DFT results

* process e⁻ + Mn(NH2)(CO)3 → Mn(CO)3⁻ + NH2 (DEA, gas phase): ωB97M-V//ωB97X-D3(BJ) (remark: not checked against measurements; the double hybrid and the other functionals disagree; a ground state's spin is unsure; spin-contaminated) thermochemical threshold Eth(0 K) 2.19 eV
* the reaction SiCH3* → CH3* + Si* on Mo/Si-terminated tetragonal MoSi2(110): optB88-vdW//rev-vdW-DF2 (remark: not checked against measurements) ΔrE for separately adsorbed species 0.42 eV
* CH3C(CH3)O* + O* → CH3C(CH2)O* + OH* on W(110): RPBE//rev-vdW-DF2 (remark: not checked against measurements) ΔrE for separately adsorbed species 0.64 eV
* reaction MoCp(CO)2(NO)* → MoCp(CO)2* + NO* on Mo(321) precovered with 1.8 (Cp) per nm², surface cell area 1.67 nm²: RPBE//rev-vdW-DF2 (remark: an adsorbed state may be short-lived; the saddle has no imaginary mode on a rigid slab) forward barrier Ea,fwd, referenced to the adsorbed reactant 1.02 eV